Simulation summary

According to HSE06+D3, Ga2Mg2Te5 (space group No. 164) has a theoretical band gap of 0.87 eV.

At the r²SCAN level, Ir3B2 (space group No. 43) shows a bulk modulus of 296 GPa.

According to r²SCAN, Pd3Te4 (space group No. 164) has a net magnetic moment of 0.00 μB per atom.

According to r²SCAN, NbTa2B4 (space group No. 71) has a formation energy of -0.84 eV per atom.